Calculated properties

Formula, Symmetry, System, Method, Remark, Result
the aqueous cleavage of the Ge-O bond of Ge(OH)3-OH by H2O2 (keeping its O-O bond), -, "3 further explicit waters, etchant at 1 mol/L, associative path", ωB97M-V/SMD//B3LYP-D4, this method missed its lab check, "G_rel of the reactant complex (RC) at 25 °C, with the infinitely separated reactants set to zero 21.6 kJ/mol; G(INT3, adduct) − G(separated reactants) at 25 °C 38.5 kJ/mol"
"(0001)-oriented wurtzite-phase ZnO, surface-hydroxylated to 5.6 bridging OH groups/nm²", -, "N atom (in C8H21N2Sn; bonded to 2 C and Sn, and to Zn of the surface; one of 2 alike) of the adsorbed product of the step O-H* + Sn(tBu)(NMe2)3 → O-Sn(tBu)(NMe2)2* + HNMe2, 0.92 nm⁻² coverage", PBEsol ΔSCF on r2SCAN+rVV10 geometries, "its lab check passed, but had no case like this; the slab has an unscreened polarization field; the slab's own field lowers the top's lines by roughly 0.2 eV against the substrate's; the product may have lower forms", "N 1s BE (vs. E_vac of the adsorbate-free surface, one-point calibration to experiment) 401.67 eV"
baddeleyite (ZrO₂), -, "carbon-hafnium pair (C_O–Hf_Zr), charge +4, at a 3-fold site of O, C1 symmetry, local vibrational mode: the highest of 3", r²SCAN, "its lab check passed, but had no case like this; the structure may be metastable in r2SCAN", harm. freq. 1305 cm^-1; harmonic LVM frequency (defect carbon as ¹³C instead of ¹²C) 1274 cm^-1; harmonic vibrational frequency with ¹⁸O substituted for ¹⁶O at an O site 1.30 Å from the defect C atom 1284 cm^-1
bare Ru(0001), -, "band of the rock of CH3 bonded to C (mixed with the twist of CH2 bonded to C and Zn; wag of CH2 bonded to C and Zn; the 4th highest in wavenumber of 4 such; 2 modes per cell) at the reacting site before the step ZnEt* → Zn* + Et* (earlier: ZnEt2 dissociates at its bond to Et), 1.0 nm² cell", r2SCAN+rVV10, -, relative contribution of the named vibration to the band 51 %
zinc-blende GaAs, "F4̄3m, No. 216", "boron-oxygen pair (B_Ga–O_As), charge 0, spin 1/2, about C3v symmetry, nucleus: B with 3 As at 2.06 Å, part of the defect and with the most spin", r2SCAN on HSE06 geometries, this charge is never the stable one; in a test radical the isotropic part was over 25% off the all-electron value, isotropic ¹¹B hyperfine coupling constant 162 MHz; dipolar hyperfine coupling T of ¹¹B (A∥ = a_iso + 2T) 32.4 MHz
cassiterite (SnO₂), -, "indium-hydrogen pair (In_Sn–Hᵢ), charge +1, spin 1/2, about C1 symmetry, nucleus: Sn with 6 O at 2.04 to 2.09 Å, 4.91 Å from the atom with the most spin", DD-PBE0 on HSE06 geometries, -, net unpaired spin inside the atomic Voronoi polyhedron 0.000 electrons
H₃O⁺-mediated Si–O bond hydrolysis in Si(OH)₂F–OSi(OH)₃ (SiO₂ cluster model) in aqueous solution, -, "no extra explicit H2O, [etchant] = 1 M, associative mechanism", r2SCAN-D4/SMD//B3LYP-D4, this method missed its lab check; the change with temperature is unreliable; with so few waters the barrier may be far off, log10 of the per-bond transition state theory rate in s⁻¹ at 80 °C in 1 M etchant -1.9; log10 of the per-bond transition state theory rate in s⁻¹ at 160 °C in 1 M etchant 0.4
amorphous-phase SrTiO₃, -, "reaction Sr-O + NH3 → Sr-NH2 + H-O of one molecule with one Sr-O bond, bond length 2.61 Å, site chosen for a low product, attacked atom Sr (8 O), leaving atom O (1 Ti, 3 Sr, at 87°, 104° and 159° to the bond)", r2SCAN on r2SCAN+rVV10 geometries, "barely checked against measurements; a learned potential made the glass; other bonds change too; probably about 0.2 eV too low, to judge by coupled cluster on molecules; the search is unsure in glasses with a metal; the attacked bond doesn't fully break", energy of the activated complex relative to the free gas and the bare glass 0.73 eV; activation energy relative to the molecule's lowest-energy state next to the bond 0.26 eV